Calculated properties

## NbMo [Pm-3m, No. 221]
r²SCAN-L results
D(E) averaged from about 0.2 eV below to about 0.2 eV above E_F: 0.610 states/eV per atom
mean carrier speed at the Fermi energy: 8.012 10⁵ m/s

## Ca3GaO [Pm-3m, No. 221]
r²SCAN results
D(E) averaged from about 0.2 eV below to about 0.2 eV above E_F: 0.680 states/eV per atom
arithmetic mean of the Voigt and Reuss shear moduli: 20.93 GPa
Young's modulus E in the Hill approximation: 55.83 GPa
elastic constant C11: 62.55 GPa
elastic constant C12: 52.59 GPa
elastic constant C44: 48.47 GPa

## WRhAl [P3_112, No. 151]
AM05+SOC results
D(E) averaged from about 0.2 eV below to about 0.2 eV above E_F: 0.583 states/eV per atom

## In2Bi2Te5 [P-3m1]
SCAN+rVV10 results
D(E) averaged from about 0.2 eV below to about 0.2 eV above E_F: 0.357 states/eV per atom

## TiCrNiAl [F-43m, No. 216]
LDA results
D(E) averaged from about 0.2 eV below to about 0.2 eV above E_F: 1.403 states/eV per atom
mean carrier speed at the Fermi energy: 1.284 10⁵ m/s
spin polarisation in the vicinity of the Fermi level: -79.07 %
highest spin magnetic moment among all atomic sites: 0.848 μB

## NiSi [P6_3/mmc, No. 194]
MS2 results
D(E) averaged from about 0.2 eV below to about 0.2 eV above E_F: 0.409 states/eV per atom
mean carrier speed at the Fermi energy: 7.615 10⁵ m/s

## TaAs [Immm, No. 71]
GGA-PBEsol results
D(E) averaged from about 0.2 eV below to about 0.2 eV above E_F: 0.529 states/eV per atom
mean carrier speed at the Fermi energy: 4.935 10⁵ m/s
intraband plasma frequency ω_p (isotropic average): 4.773 eV
direction-averaged ρλ: 12.11 10⁻¹⁶ Ω m²

## V3Ru2Ir [C2/m, No. 12], same cell size and shape as V3Co2Ir
r²SCAN results
D(E) averaged from about 0.2 eV below to about 0.2 eV above E_F: 1.098 states/eV per atom